Calculated properties

Q: What does B2GP-PLYP-D3(BJ)//ωB97X-D3(BJ) give for the gas-phase ion-pair formation e⁻ + HfCp2H2 → HfCp2H⁺ + H⁻ + e⁻ (remark: not checked against measurements)?
A: The thermochemical threshold at 0 K is 8.23 eV.

Task: estimate the r2SCAN+rVV10 result for a full inhibitor layer of octylphosphonic acid (bound by OctPO3H2 + OH* → PC8H18O3* + H2O) on SiOCH, modeled as methylated amorphous SiO2 with 2.8 Si-CH3 and 1.4 OH per nm² (A = 1.45 nm², θ = 0.7 molecules nm⁻²) (remark: another form might fill its gaps; one patch of a glass that a learned potential made; the slab may have a lower form).
Answer: fractional coverage based on van der Waals radii 0.41, diameter of the largest opening between the molecules 6.8 Å and average adsorbate height above the surface (to the top atom of each molecule) 3.7 Å

Q: What does harmonic transition-state theory on RPBE//rev-vdW-DF2 give for the conversion of adsorbed MoF6 and adsorbed silicon into adsorbed MoF5 and adsorbed SiF on Mo(110) (remark: an adsorbed state has a lower form, perhaps behind a barrier; only an estimate, as no saddle converged; further bonds break past the saddle)?
A: The base-10 logarithm of the per-site forward rate constant in s⁻¹ at 200 °C and unit coverages is 8.7, the base-10 logarithm of the per-site forward rate constant in s⁻¹ at 300 °C and unit coverages is 9.5 and the base-10 logarithm of the per-site forward rate constant in s⁻¹ at 400 °C and unit coverages is 10.0.

Q: What does optB88-vdW//rev-vdW-DF2 give for the reaction CHOH* → HCO* + H* on Si-terminated CoSi2(111) (remark: the same calculation in rev-vdW-DF2 missed its lab check)?
A: The activation energy from the adsorbed reactant is 0.65 eV.